Simulation summary

Crystal	Space group	Case	Theory	Remark	Surface energy [J/m2]
(110)-oriented RbKMnF6 surface	F-43m, #216	5.9 Å film	vdW-DF-C09	doubtful: it includes the strain energy of another functional's geometry	0.32
Y3Pd2	P4/mbm	(100) surface, 7.7 Å film	MS-PBEl	doubtful: it includes the strain energy of another functional's geometry	1.20
Ni3CuSn3	Cm	(010) surface, 10.1 Å film	LDA	doubtful: it includes the strain energy of another functional's geometry	1.35
(010)-oriented SrAu2Sn2 surface	P2_1/m, #11	9.2 Å film	r2SCAN+SOC	doubtful: it includes the strain energy of another functional's geometry	0.68
(100)-oriented Ta3Mo5 surface	I4mm, #107	6.7 Å film	EAM (force field)	-	2.14
(11-20)-oriented Cd2In2O5 surface	R3m, #160	7.1 Å film	r2SCAN+D3(BJ)	doubtful: it includes the strain energy of another functional's geometry	1.09
Y2PtGa2	C2/m	(010) surface, 8.5 Å film	HSE06	doubtful: it includes the strain energy of another functional's geometry	1.48
(11-20)-oriented Mo3Ru5 surface	P-6m2, #187	6.8 Å film	HISS	doubtful: it includes the strain energy of another functional's geometry	3.11
(001)-oriented CoGeTe surface	Pbca, #61	11.0 Å film	HSE06	-	0.82
(11-20)-oriented InSnSb surface	P3m1, #156	8.6 Å film	r2SCAN	-	0.39
(0001)-oriented W3Te4 surface	R-3, #148	7.8 Å film	SOGGA	doubtful: it includes the strain energy of another functional's geometry	0.89
(001)-oriented Ag5Se4 surface	I4/m, #87	8.6 Å film	vdW-DF-C09	doubtful: it includes the strain energy of another functional's geometry	0.35
(001)-oriented HfNb2Mo8 surface	C2/m, #12	6.9 Å film	r2SCAN	-	3.19
VNiGe	P21/m	(110) surface, 11.3 Å film	r2SCAN+rVV10	-	2.48
(100)-oriented NiAuSn3 surface	P2_1/c, #14	13.1 Å film	HISS	doubtful: it includes the strain energy of another functional's geometry	0.42
YbGa2Al2	I4/mmm	(100) surface, 6.2 Å film	TM	doubtful: the cell isn't fully relaxed	1.24
K2MnCl4Br2	I4/mmm	(101) surface, 5.7 Å film	r2SCAN+rVV10	doubtful: it includes the strain energy of another functional's geometry	0.15
(001)-oriented SrMgZn surface	P4/nmm, #129	8.0 Å film	HSE03	doubtful: it includes the strain energy of another functional's geometry	0.37
(101)-oriented Mg8Bi surface	I4/mmm, #139	12.1 Å film	r2SCAN	-	0.71
MnPdS2	R-3m	(10-10) surface, 3.6 Å film	HSE06	doubtful: it includes the strain energy of another functional's geometry	0.68
(010)-oriented Ca3Ni2Ga3 surface	C2/m, #12	8.2 Å film	HSE06	doubtful: it includes the strain energy of another functional's geometry	1.09
(010)-oriented CaYRhGa surface	Amm2, #38	8.1 Å film	HSE12s	doubtful: it includes the strain energy of another functional's geometry	0.88
(100)-oriented CdZn2Te3 surface	Cmc2_1, #36	19.7 Å film	GAM	doubtful: it includes the strain energy of another functional's geometry	0.14
KIrS2	R-3m	(11-20) surface, 7.4 Å film	PBEsol	-	0.96